[ωB97X-D3(BJ)] reactant complex of the gas-phase protolysis Al(CH3CH(CH3)O)(CH3)2 + PH3 → Al(CH3CH(CH3)O)(CH3)(PH2) + CH4, spin multiplicity 1: H-C distance (bond that the reaction forms) = 3.83 Å, H-C Mayer bond order (bond that the reaction forms) = 0.00
[ωB97X-D3(BJ)] reactant-side complex (gas-phase protolysis, B(CH3)3 + CH3CH2OH → B(CH3)2(OCH2CH3) + CH4), spin multiplicity 1: H-C distance (bond that the reaction forms) = 2.58 Å, H-C Mayer bond order (bond that the reaction forms) = 0.00
[ωB97X-D3(BJ)] reactant-side complex (gas-phase protolysis, Ti(CH3)Cl3 + N2H4 → Ti(NH2NH)Cl3 + CH4), spin multiplicity 1: H-C distance (bond that the reaction forms) = 2.92 Å, H-C Mayer bond order (bond that the reaction forms) = 0.00
[ωB97X-D3(BJ)] saddle point for the gas-phase Ni(CH2CHCH2)2 + CH3SH → Ni(CH2CHCH2)(CH3S) + CH3CHCH2 protonolysis reaction, singlet reaction channel: H-C distance (forming bond) = 1.45 Å, H-C Mayer bond order (forming bond) = 0.42
[ωB97X-D3(BJ)] saddle point for the gas-phase AlH(CH3)2 + H2O2 → AlH(CH3)(OOH) + CH4 protonolysis reaction, singlet reaction channel: H-C distance (forming bond) = 1.50 Å, H-C Mayer bond order (forming bond) = 0.36
[ωB97X-D3(BJ)] the transition state of the gas-phase protolysis Ga(C2H5)I2 + HI → GaI3 + C2H6, singlet path: H-C distance (forming bond) = 1.60 Å, H-C Mayer bond order (forming bond) = 0.20
[ωB97X-D3(BJ)] the transition state of the gas-phase reaction Hf(MeCp)2(CH3)2 + SiF(OH)(OSiH3)2 → Hf(OSiF(OSiH3)2)(MeCp)(CH3)2 + MeCpH, singlet path; second reactant: a molecular model of a silanol beside a fluoride; surface modeled: silica; MeCpH: 1-methylcyclopentadiene: H-C distance (forming bond) = 1.41 Å, H-C Mayer bond order (forming bond) = 0.47
[ωB97X-D3(BJ)] transition state of the gas-phase protolysis Pt(CH3)(cod)(OH) + H2O → Pt(cod)(OH)2 + CH4, singlet path; cod: 1,5-cyclooctadiene: H-C distance (forming bond) = 1.39 Å, H-C Mayer bond order (forming bond) = 0.47
[ωB97X-D3(BJ)] precursor complex for gas-phase protolysis, AlH(CH3)2 + (CH3)3CNH2 → AlH((CH3)3CNH)(CH3) + CH4, spin multiplicity 1: H-C distance (bond that the reaction forms) = 2.84 Å, H-C Mayer bond order (bond that the reaction forms) = 0.00
[ωB97X-D3(BJ)] reactant complex of the gas-phase protolysis Si(CH3)2(N(CH3)2)(OCH3) + CH3OH → Si(CH3)(N(CH3)2)(OCH3)2 + CH4, spin multiplicity 1: H-C distance (bond that the reaction forms) = 3.00 Å, H-C Mayer bond order (bond that the reaction forms) = 0.00
[ωB97X-D3(BJ)] the product complex of the gas-phase protolysis Rh(CH2CHCHCH2)Cp + CH3SH → Rh(CH2CHCHCH2)(CH3S) + CpH, singlet: H-C distance (bond that the reaction forms) = 1.10 Å, H-C Mayer bond order (bond that the reaction forms) = 0.94
[ωB97X-D3(BJ)] the gas-phase addition MoO2(acac)2 + HCHO → Mo(HCOO)(acac)2(OH), acac: acetylacetonate: H-C distance (broken bond, in the product) = 2.40 Å, H-C Mayer bond order (broken bond, in the product) = 0.00, H-O distance (new bond in the product) = 0.99 Å, H-O Mayer bond order (new bond in the product) = 0.87, C-O distance (new bond in the product) = 1.23 Å, C-O Mayer bond order (new bond in the product) = 1.72
[ωB97X-D3(BJ)] transition state of the gas-phase protolysis Hf(N(CH3)2)3Cp + N2H4 → Hf(N(CH3)2)3(NH2NH) + CpH, singlet reaction channel: H-C distance (forming bond) = 1.32 Å, H-C Mayer bond order (forming bond) = 0.58
[ωB97X-D3(BJ)] the transition state of the gas-phase protolysis MoCp2Cl2 + HCl → MoCpCl3 + CpH, triplet path: H-C distance (forming bond) = 1.63 Å, H-C Mayer bond order (forming bond) = 0.23